Computed values

With r2SCAN + T-matrix and Boltzmann transport, we obtain for the Ru_{C} defect in 3C-SiC (F-43m) (uncharged) (remark: this method missed its lab check; may not be converged in the phonon mesh) a threshold defect concentration (lowering the lattice thermal conductivity at 300 K by 10%) of 3.2e+18 cm⁻³ and a threshold defect concentration (lowering the lattice thermal conductivity at 300 K by 50%) of 5.4e+19 cm⁻³.

Calculations on C on O's site in rutile GeO2 (P42/mnm) (neutral, averaged over directions) with r2SCAN + T-matrix and Boltzmann transport (remark: this method missed its lab check; the change in the bonds probably reaches beyond the atoms calculated) yield a threshold defect concentration (lowering the lattice thermal conductivity at 300 K by 10%) of 6.8e+19 cm⁻³.

Calculations on Y on Ga's site in β-Ga2O3 (C2/m) (octahedral Ga site, neutral, averaged over directions) with r2SCAN + T-matrix and Boltzmann transport (remark: this method missed its lab check) yield a threshold defect concentration (lowering the lattice thermal conductivity at 300 K by 10%) of 3.9e+19 cm⁻³ and a threshold defect concentration (lowering the lattice thermal conductivity at 300 K by 50%) of 8.8e+20 cm⁻³.

With HSE06 (partly with r2SCAN force constants) + T-matrix and Boltzmann transport, we obtain for Zn on C's site in C (Fd-3m) (charge +1, 3 unpaired electrons, no free-carrier scattering) (remark: the same calculation in r2SCAN missed its lab check on dopants that give free carriers; leaves out scattering by the defect's spin or reorientation; from a small supercell, whose images affect the defect strongly) a threshold defect concentration (lowering the lattice thermal conductivity at 300 K by 10%) of 1.6e+18 cm⁻³ and a threshold defect concentration (lowering the lattice thermal conductivity at 300 K by 50%) of 2.3e+19 cm⁻³.

With PBEsol (partly with r2SCAN force constants) + T-matrix and Boltzmann transport, we obtain for the Zr_{Sn} defect in rutile SnO2 (uncharged defects, mean over crystal directions) (remark: the same calculation in r2SCAN missed its lab check) a threshold defect concentration (lowering the lattice thermal conductivity at 300 K by 10%) of 1.5e+20 cm⁻³.

Calculations on the As_{In} defect in hexagonal InN (q = +2, without phonon-carrier scattering, orientational average) with PBEsol (partly with r2SCAN force constants) + T-matrix and Boltzmann transport (remark: the same calculation in r2SCAN missed its lab check on dopants that give free carriers; the defect's scattering is probably a little low; the host's gap nearly or wholly closes in this functional) yield a threshold defect concentration (lowering the lattice thermal conductivity at 300 K by 10%) of 6.7e+18 cm⁻³ and a threshold defect concentration (lowering the lattice thermal conductivity at 300 K by 50%) of 1.3e+20 cm⁻³.

With PBEsol (partly with r2SCAN force constants) + T-matrix and Boltzmann transport, we obtain for the Ni_{i} defect in wurtzite AlN (uncharged defects, mean over crystal directions) (remark: the same calculation in r2SCAN missed its lab check) a threshold defect concentration (lowering the lattice thermal conductivity at 300 K by 10%) of 4.4e+18 cm⁻³ and a threshold defect concentration (lowering the lattice thermal conductivity at 300 K by 50%) of 7.2e+19 cm⁻³.

With r2SCAN + T-matrix and Boltzmann transport, we obtain for the P_{Hf} defect in monoclinic HfO2 (q = +1, P displaced from the lattice site, without electron-phonon scattering, isotropic average) (remark: this method missed its lab check on dopants that give free carriers; the defect's scattering is probably a little low; the host's anharmonic force constants fit less well than usual) a threshold defect concentration (lowering the lattice thermal conductivity at 300 K by 10%) of 1.8e+19 cm⁻³ and a threshold defect concentration (lowering the lattice thermal conductivity at 300 K by 50%) of 2.7e+20 cm⁻³.

With HSE06 (partly with r2SCAN force constants) + T-matrix and Boltzmann transport, we obtain for the As_{O} defect in wurtzite ZnO (P63mc) (q = -1, without phonon-carrier scattering, orientational average) (remark: the same calculation in r2SCAN missed its lab check on dopants that give free carriers; the defect's scattering is probably a little low) a threshold defect concentration (lowering the lattice thermal conductivity at 300 K by 10%) of 7.6e+18 cm⁻³ and a threshold defect concentration (lowering the lattice thermal conductivity at 300 K by 50%) of 1.5e+20 cm⁻³.

With r2SCAN + T-matrix and Boltzmann transport, we obtain for interstitial Ni in zinc-blende AlAs (F-43m) (neutral) (remark: this method missed its lab check) a threshold defect concentration (lowering the lattice thermal conductivity at 300 K by 10%) of 3.2e+18 cm⁻³ and a threshold defect concentration (lowering the lattice thermal conductivity at 300 K by 50%) of 4.5e+19 cm⁻³.

Calculations on the Pt_{Al} defect in α-Al2O3 (R-3c) (q = +1, without phonon-carrier scattering, orientational average) with HSE06 (partly with r2SCAN force constants) + T-matrix and Boltzmann transport (remark: the same calculation in r2SCAN missed its lab check on dopants that give free carriers; the defect's scattering is probably a little low) yield a threshold defect concentration (lowering the lattice thermal conductivity at 300 K by 10%) of 1.5e+19 cm⁻³ and a threshold defect concentration (lowering the lattice thermal conductivity at 300 K by 50%) of 2.5e+20 cm⁻³.

With HSE06 (partly with r2SCAN force constants) + T-matrix and Boltzmann transport, we obtain for the C_{O} defect in MgO (Fm-3m) (-2 charge state, excluding phonon scattering by free carriers) (remark: the same calculation in r2SCAN missed its lab check on dopants that give free carriers; the defect's scattering is probably a little low) a threshold defect concentration (lowering the lattice thermal conductivity at 300 K by 10%) of 5.7e+19 cm⁻³.